Calculations on Cr2 Mo1 Se4 Te2 (space group P3m1) (at a pressure of 4.5 GPa) with rVV10 (remark: not the ground state; doubtful) yield a volume of 20.6 Å³ per atom.
With PET-OMAD-S (machine-learned potential), we obtain for Al5 W1 (space group R32) (-1% equibiaxial strain in (10-10)) a volume of 15.0 Å³ per atom.
With GGA-PBEsol, we obtain for Co1 Ni3 Sn6 Y1 (space group Cm) (-1% equibiaxial strain in (001)) a volume of 18.7 Å³ per atom.
Calculations on Ca4Pd2Au (space group R-3m) with PET-OMAD-S (machine-learned potential) yield a volume of 24.5 Å³ per atom.
With GGA-PBEsol, we obtain for LiNbO3-type ZnGeO3 (space group R3c) (at 4.5 GPa) a volume of 9.4 Å³ per atom.
With r²SCAN, we obtain for C1 N1 O2 Ta4 (space group P4/mmm) a volume of 11.6 Å³ per atom.
With GGA-PBEsol, we obtain for Ag3 Co5 (space group Pmm2) a volume of 12.9 Å³ per atom.
Calculations on TaNbSe5 (space group Pm) with r²SCAN yield a volume of 28.4 Å³ per atom.
Calculations on Ba3 O6 W1 (space group Fm-3m) with PET-MAD-S 1.6 (machine-learned potential) yield a volume of 17.3 Å³ per atom.
Calculations on At1 Br2 I1 (space group Cmc2_1) with PET-MAD-S 1.6+D3(BJ) (machine-learned potential) (remark: doubtful: it relaxed to a cell whose proportions differ from the given one's by over 8%) yield a volume of 41.5 Å³ per atom.
Calculations on Ca3 Hg1 Zn3 (space group Imm2) with WC yield a volume of 23.7 Å³ per atom.
Calculations on ordered Zn0.75Hg0.25Se (space group Pmm2) with r²SCAN yield a volume of 24.3 Å³ per atom.
With GGA-PBEsol, we obtain for Cu2 Sb1 Te4 Y1 (space group P2/m) a volume of 27.3 Å³ per atom.
Calculations on C2 Ge3 Pb1 Si14 (space group Pm) (-1% equibiaxial strain in (100)) with PET-MAD-S 1.6 (machine-learned potential) yield a volume of 19.2 Å³ per atom.
Calculations on Ba4 Co1 Ga8 Ni3 (space group Cm) with SevenNet-l3i5 (machine-learned potential) yield a volume of 22.6 Å³ per atom.
Calculations on C1 Sn4 (space group I4_1/amd) with HSEsol yield a volume of 25.7 Å³ per atom.